HfO2 (space group Pca21), Y on Hf's site next to interstitial H, charge -1, spin 1/2, about C1 symmetry, nucleus: O with 2 Hf at 2.01 to 2.04 Å and 1 Y at 2.29 Å, 2.37 Å from the atom with the most spin | HSE (remark: this charge is never the stable one; the electron may be partly the host's own) | isotropic ¹⁷O hyperfine coupling a -14.3 MHz | axial ¹⁷O hyperfine coupling b (A∥ = a + 2b) -6.54 MHz | quadrupole coupling eQVzz/h of ¹⁷O 1.06 MHz | field-gradient asymmetry η 0.74 | net spin on the atom (in its Voronoi cell) 0.040 electrons | net s spin on the atom (in its PAW sphere) 0.002 electrons
monoclinic ZrO$_2$ (space group P2$_1$/c), Mn$_{\mathrm{Zr}}$ defect, charge -1, spin 2, about C1 symmetry, nucleus: O with 1 Mn at 1.93 Å and 2 Zr at 2.06 Å, 1.93 Å from the atom with the most spin | DD-PBE0 on HSE06 geometries | isotropic ¹⁷O hyperfine coupling a -0.42 MHz | axial ¹⁷O hyperfine coupling b (A∥ = a + 2b) 2.05 MHz | quadrupole coupling eQVzz/h of ¹⁷O -2.86 MHz | net spin on the atom (in its Voronoi cell) -0.011 electrons